Calculated properties

α-cristobalite SiO2(101) with 4.9 single silanols per nm², band of the antisymmetric N-C stretch of CH3 bonded to N (mixed with the skeletal bend at Si bonded to C, two N and O; the higher in wavenumber of 2 such; one mode per cell) at the reacting site after the step O-H* + SiMe2(NMe2)2 → O-SiMe(NMe2)2* + CH4, 1.6 nm² cell
functional: r²SCAN+rVV10
remark: such values missed their lab check in r2SCAN+rVV10; the product may have lower forms
band position (harmonic approximation): 1206 1/cm
harmonic frequency ω of the deuterated analog (D for H): 1200 1/cm

gas-phase protolysis Ni(acac)2 + CH3OH → Ni(CH3O)(acac) + Hacac, Hacac: acetylacetone (enol), acac: acetylacetonate
functional: collision-limit rate theory on ωB97M-V//ωB97X-D3(BJ)
remark: this method missed its lab check on rates; no saddle was found, and the real rate may be far lower; a ground state's spin is unsure
log10 of an upper limit on the rate constant (cm³ molecule⁻¹ s⁻¹) at 100 °C in the high-pressure limit: -22.9
log10 of an upper limit on the rate constant (cm³ molecule⁻¹ s⁻¹) at 200 °C in the high-pressure limit: -19.7
log10 of an upper limit on the rate constant (cm³ molecule⁻¹ s⁻¹) at 300 °C in the high-pressure limit: -17.6
log10 of an upper limit on the rate constant (cm³ molecule⁻¹ s⁻¹) at 400 °C in the high-pressure limit: -16.1

decomposition of chemisorbed or physisorbed AlHI to surface-bound AlH and I on Al/Ni-terminated NiAl(110)
functional: optB88-vdW//rev-vdW-DF2
remark: the same calculation in rev-vdW-DF2 missed its lab check
ETS − EIS, with the adsorbed reactant as initial state: 0.18 eV

I-adsorbed Cu(111) (θ = 1.5 I/nm², initially adsorbate-free surface), reaction 1/2 I2(g) → I(surface), 0.66 nm² cell
functional: r²SCAN+rVV10
remark: this method missed its lab check
mean ΔE_rxn from zero up to this coverage: -2.05 eV